First-principles data

Crystal, Symmetry, Case, Method, Remark, Result
orthorhombic Ag2CuAl4, Imm2, "neutral Al vacancy (V_Al) (next to 2 Ag and 10 Al), 35-atom supercell", r2SCAN, -, average outward displacement of the defect's nearest neighbors -0.051 Å; greatest distance moved by any host atom 0.077 Å
monoclinic SrPt4Sb4P2, Cc, -, r2SCAN, -, cell volume per atom 22 Å3/atom
rhombohedral Mn2Pd4InSn, R-3m, -, r2SCAN, -, mean density of states in a window of roughly ±0.4 eV centred on EF 0.379 states/eV per atom; spin polarization ratio near the Fermi energy -17.32 %; largest on-site spin moment 4.147 μ_B
orthorhombic LaRhNiP2, Cmme, "Al substitutional on Ni (Al_Ni), 1-in-6 replacement", PBEsol, -, mean density of states in a window of roughly ±0.4 eV centred on EF 0.581 states/eV per atom
(111)-oriented cubic tricopper silicide surface, Pm-3m, 8.3 Å thick layer, HSE03, -, vacuum work function 4.9 eV
tetragonal LaZrAs, P4/nmm, -, r2SCAN-L, doubtful: it includes the strain energy of another functional's geometry, formation energy from the elements -1.1 eV/atom
orthorhombic Fr2Se3, Cmc21, -, PET-MAD-S 1.6 (machine-learned potential), -, isotropic shear modulus μ (Hill approximation) 4.78 GPa; Young's modulus E in the Hill approximation 12.26 GPa; Poisson's ratio from the Hill-averaged bulk and shear moduli 0.283; polycrystalline longitudinal sound velocity 1.690 km/s; shear sound speed (polycrystalline) 0.930 km/s; Debye temperature from elastic constants 89.46 K
tetragonal Mg3HfZr12, P4/mmm, "neutral Zr vacancy (V_Zr) (site 2 of 5), 32-atom supercell", r2SCAN, -, average outward displacement of the defect's nearest neighbors -0.041 Å; greatest distance moved by any host atom 0.145 Å
tetragonal UCoAs2, P4/nmm, -, PBEsol, -, mean density of states in a window of roughly ±0.2 eV centred on EF 1.549 states/eV per atom; spin polarization ratio near the Fermi energy 54.47 %; largest on-site spin moment 1.018 μ_B
Ti2NAs, R3m, "(11-20) surface, 7.8 Å film", LDA, -, mean density of states in a window of roughly ±0.2 eV centred on EF 0.509 states/eV per atom
monoclinic TaMo3S4Se4, Pm, "2D form, thickness 1 layer", rVV10, -, cleavage energy 0.5 J/m^2
hexagonal ordered Zr0.5Ti0.5B2, P6/mmm, -, LDA, -, mean density of states in a window of roughly ±0.2 eV centred on EF 0.127 states/eV per atom
(11-20)-oriented rhombohedral Ag2CuAl2 surface, R3m, 7.1 Å thick layer, HISS, doubtful: it includes the strain energy of another functional's geometry, E_surf 1.0 J/m^2
monoclinic CaLaAl2Si2, C2/m, -, LDA, -, mean density of states in a window of roughly ±0.4 eV centred on EF 0.461 states/eV per atom
orthorhombic Cu2CdSnS2Se2, Fmm2, "Ga substitutional on Sn (Ga_Sn), 1-in-4 replacement", MACE-MPA-0 (machine-learned potential), -, substitution energy E_sub -0.6 eV
(001)-oriented cubic palladium phosphide sulfide surface, P213, 5.8 Å thick layer, r2SCAN, -, mean density of states in a window of roughly ±0.2 eV centred on EF 0.333 states/eV per atom
monoclinic strontium dialuminate, C2/c, -, MACE-MPA-0 (machine-learned potential), -, formation energy from the elements -3.2 eV/atom
rhombohedral ordered Cs0.75Rb0.25ScS2, R3m, -, SG4, doubtful, harmonic mean of the directional hole effective masses 0.555 mₑ
hexagonal BaNi3Ge2, P63/mmc, "neutral Ge antisite on the Ni site (Ge_Ni) (12-fold site), 36-atom supercell", vdW-DF, -, mean density of states in a window of roughly ±0.4 eV centred on EF 0.617 states/eV per atom
tetragonal FePt3, P4/mmm, "Al substitutional on Pt (Al_Pt) (site 2 of 2), 1-in-24 replacement", r2SCAN, -, substitution energy E_sub -1.8 eV
orthorhombic NbWMo2Se8, Imm2, "neutral W antisite on the Se site (W_Se) (site 2 of 4), 24-atom supercell", HLE17, -, mean density of states in a window of roughly ±0.4 eV centred on EF 0.489 states/eV per atom
(010)-oriented monoclinic Cu2CdSiS3Se surface, Cm, 11.6 Å thick layer, HISS, -, conduction band minimum below the vacuum level 3.9 eV
Ni3AuIn2, P-6m2, -, r2SCAN, -, lattice parameter along the a axis 5.146 Å; c-axis lattice parameter 4.328 Å
(100)-oriented orthorhombic Ti2BN surface, Cmcm, 7.8 Å thick layer, LDA, doubtful: it includes the strain energy of another functional's geometry, E_surf 3.4 J/m^2